Calculated properties

According to r2SCAN, W4Fe2C in Fd-3m has a total magnetic moment per atom of 0.6 μB per atom.
At the r2SCAN level, Y2Rh4Zn2B in I4/mmm shows a Fermi-level DOS projected onto Y 4d orbitals (per eV per Y atom) of 0.24, a Fermi-level DOS projected onto Rh 4d orbitals (per eV per Rh atom) of 0.39, a Fermi-level DOS projected onto Zn 3d orbitals (per eV per Zn atom) of 0.021 and a Fermi-level DOS projected onto B 2p orbitals (per eV per B atom) of 0.67.
At the r2SCAN level, CuTaO3 in Pnma shows a bulk elastic modulus of 197 GPa.
At the r²SCAN+rVV10 level, C4H8AgN3S in P21/m shows an electron effective mass m* (in-plane) of 4.0 m₀, an electron DOS effective mass of 7.9 m₀, a conduction-band effective DOS at 300 K of 5.5e+20 cm⁻³, an energy separation to the next conduction band of 0.00 eV, an effective mass (holes) of 11 m₀ and an intralayer hole effective mass of 12 m₀.
At the r²SCAN+rVV10 level, FrRbI2 in R-3m shows a valence-band separation Ev1 − Ev2 of 0.00 eV.
At the r2SCAN level, La2Ni4InAs3 in P-4m2 shows an interband imaginary permittivity ε″ at 0.5 eV of 55, an interband imaginary permittivity ε″ at 0.75 eV of 32, an interband imaginary permittivity ε″ at 1 eV of 17, an interband imaginary permittivity ε″ at 1.25 eV of 17, an interband imaginary permittivity ε″ at 1.5 eV of 16 and an interband imaginary permittivity ε″ at 2 eV of 15.
According to r2SCAN, SrAl2Sb2O7 in R32 has a mean Sr Bader volume of 18.5 Å3, a mean Al Bader volume of 3.5 Å3, a mean Sb Bader volume of 22.5 Å3 and a mean O Bader volume of 17.6 Å3.
According to r2SCAN, NaGdRhH6 in F-43m has an occupation n_1s per H atom of 1.2 and an occupied H 1s band center relative to the Fermi level of -5.94 eV.
According to r2SCAN, NaLa(SO4)2·H2O in P3121 has an electron DOS effective mass of 45 m₀, a conduction-band effective DOS at 300 K of 7.5e+21 cm⁻³, an energy separation to the next conduction band of 0.00 eV, an effective mass (holes) of 12 m₀, an effective hole mass for density of states calculations of 18 m₀ and a valence-band effective DOS at 300 K of 1.9e+21 cm⁻³.
According to r2SCAN, GdBe2B4O8(BO3) in Pna21 has a c-axis hole effective mass of 4.1 m₀ and a hole mass along the b-axis of 7.9 m₀.
At the r2SCAN level, Cu2SeF in C2/m shows an electronic DOS at the Fermi energy of 0.41 per eV per atom.
At the r²SCAN+U level, CuZn2IrO6 in P21/c shows an unsigned quadrupole coupling constant (QCC) of Zn of 11.6 MHz and a maximum zinc nuclear quadrupole resonance (NQR) frequency of 3.12 MHz.